Computed values

## BaZn₂Sb₂ [Pnma, orthorhombic]
PET-OMAD-S (machine-learned potential) results
atomic volume: 27.0 A^3/atom

## 4Hb-TaSe2 [P63/mmc]
r2SCAN+rVV10 results
DOS within ~0.4 eV of EF: 0.531 states/eV per atom

## CrNiMo₂B₂ [Pnc2, orthorhombic]
PET-OMat-S (machine-learned potential) results
bulk modulus B: 258 GPa

## BaAgAlH₆ [F-43m, cubic], Ga dopant on an Al site (Ga_Al), 1/4 substitution
TPSS results
DOS within ~0.4 eV of EF: 0.055 states/eV per atom

## Ru₄IrCo₉ [P3m1, trigonal]
DFT-LDA results
E_form: 0.11 eV/atom

## BeGaAlTe₄ [I-4, tetragonal], neutral antisite Ga on the Al sublattice (Ga_Al), 35-atom simulation cell
DFT-LDA results
calculated widest band gap in the vicinity of the Fermi level: 1.009 eV
calculated energy of the lowest unoccupied state relative to the highest occupied state: 1.009 eV

## BaAlSiF [P4/nmm, tetragonal], neutral vacant F site (Va_F), relative to the pure elements, supercell of 32 atoms
SevenNet-0 (machine-learned potential) results
energy of formation: 5.10 eV

## B4PAs2Sb [Pmm2], Si substituting for P, 1 in 8
DFT (PBEsol) results
substitution energy E_sub: 0.91 eV

## Sc₆GeS₅ [C2/m, monoclinic]
HISS results
calculated bandgap energy: 0.00 eV

## WSnS4, Al substituting for Sn in a sheet, 1 in 6
r2SCAN meta-GGA results
remark: doubtful: the cells may differ in a second way, such as a distortion that only some of them made, so their differences needn't come from the stated change
work function Φ: 5.93 eV

## Hf₃ZrO [Pm-3m, cubic]
HSE12 results
polycrystalline Poisson's ratio ν (Hill average): 0.240

## Ti₂Cr₂C₃N [R-3m, rhombohedral], (11-20)-oriented surface, slab thickness = 7.3 Å
r2SCAN meta-GGA results
surface energy σ: 2.88 J/m2

## FeNiB [Pnma, orthorhombic], C dopant on a B site (C_B), 1/8 substitution
DFT (PBEsol) results
substitution energy E_sub: 1.59 eV

## TaNi₄Cu [F-43m, cubic], Al dopant on a Ni site (Al_Ni), 1/16 substitution
r2SCAN+rVV10 results
remark: doubtful: it includes the strain energy of another functional's geometry
substitution energy E_sub: -0.53 eV

## HfZr6In [P4/mmm], neutral Zr vacancy (next to 4 In and 8 Zr), 32-atom cell
HSE06 hybrid DFT results
DOS within ~0.4 eV of EF: 0.914 states/eV per atom

## Ba₂CuTeO₆ [I4/mmm, tetragonal], neutral vacant O site (Va_O) (5-fold site), relative to the pure elements, supercell of 30 atoms
HSE06 hybrid DFT results
remark: doubtful: it includes the strain energy of another functional's geometry
energy of formation: 2.88 eV

## Hf₂TaC₂N [P3m1, trigonal], (11-20)-oriented surface, slab thickness = 6.4 Å
optB88-vdW results
remark: doubtful: it includes the strain energy of another functional's geometry
surface energy σ: 3.48 J/m2

## NiAu4Zn3 [P4/mmm], neutral Au vacancy (next to 6 Au, 4 Ni and 4 Zn), 32-atom cell
HSE06 hybrid DFT results
DOS within ~0.4 eV of EF: 0.291 states/eV per atom

## MgNi2 [Fd-3m], Mn substituting for Ni, 1 in 16
PBEsol+DMFT results
maximum long-time d-shell magnetic moment in the paramagnetic phase: 3.022 μB
maximum equal-time d-shell moment: 3.279 μB

## KNaCu₂Te₂ [P-3m1, trigonal], (11-20)-oriented surface, slab thickness = 4.4 Å
MACE-MPA-0 (machine-learned potential) results
surface energy σ: 0.35 J/m2

## InGaAl₂P₄ [I-42m, tetragonal], (100)-oriented surface, slab thickness = 13.9 Å
DFT (PBEsol) results
surface energy σ: 1.16 J/m2

## CaPtH₄ [Immm, orthorhombic], (001)-oriented surface, slab thickness = 10.2 Å
TM results
ionization energy: 6.11 eV

## InGaNAs [Pmc21], (110) surface, 6.6 Å film
HSE06 hybrid DFT results
E_vac − E_CBM: 4.00 eV

## Y₃RhAl₃Sn₂ [P-62m, hexagonal], (10-10)-oriented surface, slab thickness = 12.4 Å
r2SCAN meta-GGA results
DOS within ~0.2 eV of EF: 0.428 states/eV per atom